At the r²SCAN+rVV10 level, C₁₆H₁₂O in P1̄ shows a conduction-band effective mass at 11° from the a axis of 0.97 m₀, an electron mass 3° off the [011̄] direction of 3.1 m₀ and an electron mass 10° off the [11̄1̄] direction of 5.3 m₀.
According to r²SCAN+rVV10, ZnGa2TeSe3 in P1 has a ⟨V_Bader⟩(Zn) of 15.2 Å³, a ⟨V_Bader⟩(Ga) of 15.4 Å³, a ⟨V_Bader⟩(Te) of 37.0 Å³ and a ⟨V_Bader⟩(Se) of 31.5 Å³.
According to r²SCAN+U+rVV10, Mn₃PtO₈ in R3̄m has an E above hull of 98 meV/atom, a density ρ of 6.24 g/cm3 and a formation energy with SOC of -1.472 eV per atom.
At the r2SCAN meta-GGA level, Ba2NiCoN2 in Pmmm shows a principal component of the electric field gradient at the barium site of -25.4 ×10²¹ V/m², an EFG asymmetry (Ba) of 0.01, an absolute value of the nuclear quadrupole coupling constant of barium of 145 MHz, a highest nuclear quadrupole resonance frequency of barium of 72.5 MHz, a principal component of the electric field gradient at the nickel site of -1.14 ×10²¹ V/m² and an EFG asymmetry (Ni) of 0.93.
According to HSE06 hybrid DFT, Rb2Pu2ZrS6 in C2/m has a calculated minimum direct energy gap of 2.28 eV.
At the r2SCAN meta-GGA level, SrMg6Ag4 in P-6m2 shows a ρλ along the worst axis of 15.8 ×10⁻¹⁶ Ω m².
At the r2SCAN meta-GGA level, LaNiRhGaP in P4/nmm shows an interband imaginary permittivity ε″ at 3 eV of 12 and an interband imaginary permittivity ε″ at 5 eV of 9.8.
According to r2SCAN meta-GGA, MnRh5Cu2 in I4/mmm has a volume per atom of 13.2 Å^3/atom.
According to r²SCAN+SOC, elpasolite Cs₂NaLuCl₆ in Fm3̄m has a valence-band spin splitting Δ_v of 0.00 meV, a spin-splitting parameter α of the valence band of 0.00 eV Å, a Δ_SO (conduction band) of 0.17 eV, an energy separation of the spin-split conduction bands of 0.00 meV and a conduction-band spin-splitting constant α of 0.00 eV Å.
According to r2SCAN meta-GGA, Sc₅Ni₄Si₆ in Immm has an interband imaginary permittivity ε″ at 3 eV of 15 and an interband imaginary permittivity ε″ at 5 eV of 8.7.
According to r²SCAN+rVV10, C6H6CdN10O2S in P-1 has a hole DOS effective mass of 8.8 m₀, an effective density of states in the valence band at 300 K of 6.6e+20 cm⁻³ and a ΔE(VB1–VB2) of 0.01 eV.
According to r2SCAN meta-GGA, CaMgIn₅ in P4/mmm has a bulk modulus B_0 of 40 GPa.
According to r2SCAN meta-GGA, TiTa₃W₄ in Immm has a mean imaginary dielectric constant ε₂ due to interband transitions at wavelengths of 800 to 2500 nm of 33.
According to r2SCAN meta-GGA, Pd₃CuAl₄ in R3 has a formation energy per atom of -0.76 eV per atom.
According to r2SCAN meta-GGA, NbNi₄P₁₆ in C2/c has an elastic tensor component C46 of -3.3 GPa.
According to r2SCAN meta-GGA, χ-Mo₅Re₂₄ has a density of electronic states at ε_F of 0.94 per eV per atom.
According to r²SCAN+rVV10, Ag3As11 in Cm has a bulk modulus B_0 of 46 GPa.
At the r2SCAN meta-GGA level, Ti6Ni7Zn16 in Fm-3m shows an elastic tensor component C11 of 176 GPa, an elastic tensor component C12 of 117 GPa and an elastic tensor component C44 of 79.8 GPa.
According to r2SCAN meta-GGA, CsKRuO₄ in P2₁/m has a magnetic moment per atom of 0.00 Bohr magnetons per atom.
According to r²SCAN+rVV10, RbNp₂Br₇ in Cmmm has a magnetization of 0.26 T.
According to r²SCAN+U, GeVO(PO₄) in P1̄ has a ⟨V_Bader⟩(Ge) of 18.4 Å³, a ⟨V_Bader⟩(V) of 8.2 Å³, a ⟨V_Bader⟩(P) of 2.8 Å³ and a ⟨V_Bader⟩(O) of 14.1 Å³.
According to r2SCAN meta-GGA, NaLiGeF₆ in P312 has a principal component of the electric field gradient at the sodium site of -0.28 ×10²¹ V/m², an EFG asymmetry (Na) of 0.00, an absolute value of the nuclear quadrupole coupling constant of sodium of 0.695 MHz, a highest nuclear quadrupole resonance frequency of sodium of 0.348 MHz, a principal component of the electric field gradient at the lithium site of -0.011 ×10²¹ V/m² and an EFG asymmetry (Li) of 0.00.
According to r2SCAN meta-GGA, La3Rh2Zn2Si4 in Immm has a wavelength of the reflectance dip of 670 nm and a R_min at the reflectivity dip of 47 %.
According to r²SCAN+rVV10, Rb₃TlPu₂Se₆ in C2/m has a calculated minimum direct energy gap of 0.18 eV and a calculated fundamental gap including spin–orbit effects of 0.19 eV.